Simulation summary

compound, case, theory, remark, result
amorphous Al2O3 film surface with an areal OH density of 7.2/nm², "reaction W(CO)6 → W(CO)5* + CO at a full inhibitor layer of (dimethylamino)trimethylsilane (bound by SiMe3(NMe2) + H* → SiC3H9* + C2H7N; 2.7 per nm²), less one molecule per cell,, 1.11 nm² periodic slab model", r²SCAN+rVV10, one patch of a glass that a learned potential made; the slab has a lower form, W–O distance between the reacting atoms in the transition state 2.70 Å; W–C distance between the reacting atoms in the transition state 2.69 Å
amorphous SiO2 with 4.1 OH per nm², "reaction WF6 → WF5* + F* at a full inhibitor layer of acetic acid (bound by AcOH + OH* → C2H3O2* + H2O; 3.4 per nm²), less one molecule per cell,, 1.45 nm² cell", r²SCAN+rVV10, one patch of a glass that a learned potential made; the slab has a lower form, W–O distance between the reacting atoms in the transition state 1.93 Å; F–Si distance between the reacting atoms in the transition state 1.66 Å; W–F distance between the reacting atoms in the transition state 2.53 Å; O–Si distance between the reacting atoms in the transition state 2.26 Å